Within optB88-vdW//r2SCAN+rVV10, the reaction [C6H6N]* + WCl5 → Cl* + [C6H6N]WCl4 at a full inhibitor layer of aniline (bound by aniline → C6H6N* + ½ H2; 4.5 per nm²) on bare TiN(100) (1.78 nm² cell) (remark: not checked against measurements; an inhibitor lifts off the surface, over an unknown barrier; from a constrained structure, not a true saddle) is found to have a transition-state energy (relative to the separated reactants) of -1.49 eV.
Within rev-vdW-DF2, CH<sub>3</sub>NCH(a) → CH<sub>2</sub>NCH(a) + H(a) on the (110) face of CsCl-prototype RuSi terminated by both Ru and Si (remark: not checked against measurements) is found to have a reaction energy (each species adsorbed separately) of 0.70 eV.
Within r2SCAN+rVV10, a free-standing ZrO<sub>2</sub> slab (parent phase: monoclinic P21/c, orientation: (001), cation layers: 4) (adsorbate density 2 H<sub>2</sub>O/27 Å² on each face) (remark: not checked against measurements) is found to have a mean bond length of O bound to 2 cations (at the surface) of 2.04 Å, a mean Bader charge of O bound to 2 cations (at the surface) of -1.28 e, a mean bond length of O bound to 3 cations (at the surface) of 2.11 Å, a mean Bader charge of O bound to 3 cations (at the surface) of -1.31 e, a mean bond length of O bound to 4 cations (at the surface) of 2.22 Å and a mean Bader charge of O bound to 4 cations (at the surface) of -1.35 e.
Within DFT-r2SCAN, Ce-substituted Pca2₁ Hf<sub>0.5</sub>Zr<sub>0.5</sub>O<sub>2</sub>, 6.25% of cation sites (uniform switching through the tetragonal structure, (001) film, ε<sub>biax</sub> = -3%, one quasirandom Hf<sub>15</sub>Zr<sub>15</sub>Ce<sub>2</sub>O<sub>64</sub> cell) (remark: the same calculation in r2SCAN+rVV10 missed its lab check; real films switch at far lower fields) is found to have an intrinsic coercive field from the path's steepest slope (forward) of 13.1 MV/cm and an intrinsic coercive field from the path's steepest slope (backward) of 12.7 MV/cm.